Simulation summary

compound, method, remark, thermodynamic threshold energy at 0 K [eV]
reaction GeFCl2(g) + e⁻ → GeCl2⁺(g) + F⁻(g) + e⁻, ωB97M-V//ωB97X-D3(BJ), not checked against measurements, 9.90